DFT results

crystal	space group	theory	remark	result
As3PO4F4	P1	HSE06+D3(BJ)	-	electron effective mass 0.98 m_0
ZrTi7C2N2	Imm2	LAK	doubtful: it includes the strain energy of another functional's geometry	enthalpy of formation -1.01 eV per atom